We ran OFR2 on Ba6InGaO10 (I-42m) (-1.5% biaxial strain in the (001) plane) and found that its density of states within about 0.4 eV of the Fermi level is 1.066 states/eV per atom.

We ran DFT (r2SCAN) on BaCa2Si6 (R-3) and found that its density of states within about 0.4 eV of the Fermi level is 0.163 states/eV per atom and its energy of mixing from BaSi2 and CaSi2 in the P-3m1 structure is 17.75 meV/atom.

We ran MACE-MPA-0 (machine-learned potential) on Zr2HfTi3O2 (Imm2) and found that its formation energy is -1.5 eV per atom.

We ran hybrid DFT (HSE06) on GeTe2 (Pbcn) and found that its highest zone-centre vibration of the computed cell is 173.6 cm⁻¹.

We ran DFT (PBEsol) on Cs3K2LiSb2 (R-3m) and found that its elastic Debye temperature is 132.8 K.

We ran DFT (LDA) on Rb2TlI3 (Immm) ((001) in-plane biaxial strain of +1.5%) and found that its lowest optical phonon at the zone centre (negative if imaginary) is 20.37 cm⁻¹.

We ran DFT (PBEsol) on SrNa2SiS3Se (P1) (constrained to the SrAg2SiS3Se lattice) and found that its lowest optical phonon at the zone centre (negative if imaginary) is 60.64 cm⁻¹.

When Pt3RhCu2Al6 (I4mm) is calculated with r²SCAN+SOC, the formation energy is -0.8 eV per atom.